[r2SCAN] Pb₂TiO₆ (P4₂/mnm): net spin moment = 0.00 μ_B/atom
[r2SCAN+U] CePr₂I₂Br₅ (I4/mmm) (remark: 4f moments left out): net spin moment = 0.00 μ_B/atom
[r2SCAN+rVV10] CsTlY₂Te₄ (P2/m): net spin moment = 0.00 μ_B/atom
[r2SCAN] LaTiO₃ (R3̄c): net spin moment = 0.20 μ_B/atom; vs measured: LaTiO3 (phase not stated): saturation moment per atom 0.0014 μB (polycrystal, 4.2 K, weak ferromagnet, approximate value)
[r2SCAN] RbBaBO3 (C2/m): net spin moment = 0.00 μ_B/atom
[PBE0] Cs₂CuInBr₆ (Fm3̄m): net spin moment = 0.00 μ_B/atom
[r2SCAN+rVV10] CuBrCl (Cm): net spin moment = 0.00 μ_B/atom
[r2SCAN] CsSi₂BO₆ (Pm): net spin moment = 0.00 μ_B/atom
[r2SCAN] Ca₄MnO₅ (R3̄m): net spin moment = 0.00 μ_B/atom
[r2SCAN] austenitic Ni₂MnGa: net spin moment = 1.19 μ_B/atom; vs measured: saturation moment per atom 1 μB (bulk samples)
[r2SCAN] WOs5B2 (P-6m2): net spin moment = 0.00 μ_B/atom
[r2SCAN] HoAgSe2 (P21/c) (remark: 4f moments left out): net spin moment = 0.00 μ_B/atom
[r2SCAN] Cu₂TcO₃ (C2/m): net spin moment = 0.00 μ_B/atom
[r2SCAN] LaScSb₂ (R3̄m): net spin moment = 0.00 μ_B/atom
[r2SCAN] La3Re2N7 (I4/mmm): net spin moment = 0.15 μ_B/atom
[r2SCAN] Ta3W2Si3C (P63/mcm): net spin moment = 0.00 μ_B/atom